{"compound": "ZrHfSr2S4O2", "space_group": "C2/m, monoclinic", "method": "BLYP", "remark": "doubtful: it includes the strain energy of another functional's geometry", "energy of mixing from Sr2HfZrO6 and Sr2HfZrS6 in the I4/m structure [meV/atom]": 18.77}